Formula  Symmetry  System  Functional  Remark  Result
NiAl  No. 221  N interstitial (N_i)  GGA-PBEsol  not checked against measurements  ΔEf relative to the most stable N site (Ni-rich limit set by E_f = 0 for a native defect) 0.00 eV; ΔEf relative to the most stable N site (Al-rich limit set by E_f = 0 for a native defect) 0.94 eV; relative formation energy of N (most stable site = 0) at chemical potentials midway between the two limits 0.44 eV
Pd–I pair (neutral atoms, isolated)  -  lowest state found, referenced to the free atoms  scalar-relativistic r²SCAN  not checked against measurements  interatomic potential energy U(r) at r = 1.4 Å 44.36 eV; interatomic potential energy U(r) at r = 1.5 Å 27.53 eV; interatomic potential energy U(r) at r = 1.6 Å 16.62 eV; interatomic potential energy U(r) at r = 1.8 Å 4.856 eV; interatomic potential energy U(r) at r = 2 Å -0.064 eV; interatomic potential energy U(r) at r = 2.2 Å -1.951 eV
CuAu-ordered Ga0.5Al0.5As  No. 115  Pt-for-Ga substitution (Pt_Ga), chemically ordered alloy  DD-RSH-CAM  -  photoluminescence linewidth at 300 K for recombination of a conduction-band electron with the defect in charge state 0 0.21 eV
the reaction CH3CH2CHCH2* → CH3CHCHCH2* + H* on Rh(111)  -  -  optB88-vdW//rev-vdW-DF2  not checked against measurements  reaction energy E_rxn, non-interacting separate adsorbates -0.48 eV